compound  symmetry  system  theory  remark  result
monoclinic CaGe2O5  -  Ge-site Al, on the 4a site, fractional coordinates 0, 0, 0  HSE  further charges may be stable  (0/−) level relative to the valence band maximum 1.19 eV; (0/−) level's depth below the conduction band minimum 3.44 eV
orthorhombic gallium ferrite  Pna21, no. 33  (100) surface, terminated by O (out of 3 O), with 2 O (out of 3 O) and Fe2Ga2O3 beneath, from the bulk band edges  HSE  -  ionization potential (IP) 8.0 eV
CrP4  C2/c  (13-1) surface, ending in P over 2 P  r²SCAN  -  magnetic moment within the atomic spheres of the uppermost Cr atoms 2.35 μ_B
LaPd0.25Ni0.75Ge2  Cmcm, no. 63  configurationally random alloy  r²SCAN  -  energy of mixing 0.4 meV atom⁻¹; regular-solution interaction parameter 0.009 eV per shared site; mass density 7.44 g cm⁻³; volume expansion relative to Vegard's rule 0.0 %
rhombohedral O12SeY6  R-3, no. 148  small electron polaron  r²SCAN  the carrier may be free  polaron binding energy 1.00 eV; energy level below the conduction band minimum 2.26 eV; lattice distortion energy 1.26 eV
orthorhombic AlCuF6K  Pnma, no. 62  (001) surface, K-terminated, with 3 F beneath, from the bulk band edges  HSE  -  EA 3.2 eV
lithium tantalate (LiTaO3)  -  Cu interstitial migration, rhombohedral, q=+2, unpaired electrons: 1  r²SCAN  this method missed its lab check  barrier height for (0 0 1) in-plane migration 1.03 eV
bixbyite indium oxide  Ia-3, no. 206  In-site Si, on the 8a site, fractional coordinates 0, 0, 0  HSE  further charges may be stable  (+/0) level relative to the valence band maximum 2.57 eV; (+/0) level's depth below the conduction band minimum 0.03 eV